Crystal  Case  Theory  Remark  Result
H⁺ release from C₃H₇NO₃ forming C₃H₆NO₃⁻ in aqueous medium  ligand, in any protonation state: L-serinate  DLPNO-CCSD(T)/CBS//B3LYP-D4 plus ωB97M-V/SMD solvation with no outer waters and a literature proton hydration energy  the same calculation in ωB97M-V/SMD missed its lab check; the method's mean absolute error on like measurements is 3.2 log units  negative base-10 logarithm of the acid dissociation constant at 25 °C 11.3
decomposition of adsorbed CH₂NH to adsorbed CH₂ and adsorbed NH on Al/Ir-terminated IrAl(110)  -  r²SCAN+rVV10//rev-vdW-DF2  the same calculation in rev-vdW-DF2 missed its lab check  transition-state energy relative to the adsorbed reactant 0.97 eV; transition-state energy relative to the gas-phase reactant -0.90 eV